Simulation summary

Within r2SCAN, orthorhombic Lu7GdO12 (I212121, #24) is found to have a depth of the opposite-spin VBM below the overall VBM of 0.06 eV and a conduction band edge splitting ΔE_c between spin channels of 0.03 eV. Within r2SCAN, monoclinic TiLi2NaF8 (P2/m, #10) is found to have a depth of the opposite-spin VBM below the overall VBM of 0.16 eV and a conduction band edge splitting ΔE_c between spin channels of 2.95 eV. Within r2SCAN+rVV10, K2NpPuSe4 (P2/m) is found to have a depth of the opposite-spin VBM below the overall VBM of 1.75 eV and a conduction band edge splitting ΔE_c between spin channels of 1.02 eV. Within r2SCAN+U, orthorhombic UY3O7 (Cmcm, #63) is found to have a depth of the opposite-spin VBM below the overall VBM of 0.91 eV and a conduction band edge splitting ΔE_c between spin channels of 0.07 eV. Within r2SCAN+U, monoclinic TiBaLiF6 (C2/c, #15) is found to have a depth of the opposite-spin VBM below the overall VBM of 4.65 eV and a conduction band edge splitting ΔE_c between spin channels of 0.64 eV. Within r2SCAN+rVV10, Gd2I5 (P21/m) is found to have a depth of the opposite-spin VBM below the overall VBM of 1.85 eV and a conduction band edge splitting ΔE_c between spin channels of 0.07 eV. Within r2SCAN+U+rVV10, triclinic vanadyl molybdate (P1, #1) is found to have a depth of the opposite-spin VBM below the overall VBM of 1.58 eV and a conduction band edge splitting ΔE_c between spin channels of 0.13 eV. Within r2SCAN+rVV10, orthorhombic PuHg3O2F6 (Cmmm, #65) is found to have a depth of the opposite-spin VBM below the overall VBM of 0.00 eV and a conduction band edge splitting ΔE_c between spin channels of 0.03 eV. Within r2SCAN, triclinic KIrHF6 (P1, #1) is found to have a depth of the opposite-spin VBM below the overall VBM of 0.23 eV and a conduction band edge splitting ΔE_c between spin channels of 1.72 eV. Within r2SCAN+U, monoclinic WSnF6 (C2/c, #15) is found to have a depth of the opposite-spin VBM below the overall VBM of 1.56 eV and a conduction band edge splitting ΔE_c between spin channels of 0.97 eV. Within r2SCAN, EuI3O9 (P21/c) is found to have a depth of the opposite-spin VBM below the overall VBM of 0.05 eV and a conduction band edge splitting ΔE_c between spin channels of 3.46 eV. Within r2SCAN, monoclinic gadolinium iodate (P21/c, #14) is found to have a depth of the opposite-spin VBM below the overall VBM of 0.03 eV and a conduction band edge splitting ΔE_c between spin channels of 0.02 eV. tetragonal VTlCs2OF5 (I4mm, #107) was studied in r2SCAN+U, where its depth of the opposite-spin VBM below the overall VBM equals 1.32 eV and its conduction band edge splitting ΔE_c between spin channels equals 0.76 eV. Within r2SCAN+rVV10, orthorhombic NpTlLiSe3 (Cmcm, #63) is found to have a depth of the opposite-spin VBM below the overall VBM of 0.18 eV and a conduction band edge splitting ΔE_c between spin channels of 1.00 eV. Ag5CuF8 (I-4) was studied in r2SCAN+U, where its depth of the opposite-spin VBM below the overall VBM equals 0.29 eV and its conduction band edge splitting ΔE_c between spin channels equals 0.92 eV. Within r2SCAN+rVV10, triclinic C24H24FeN6O2Se2 (P-1, #2) is found to have a depth of the opposite-spin VBM below the overall VBM of 1.56 eV and a conduction band edge splitting ΔE_c between spin channels of 0.07 eV.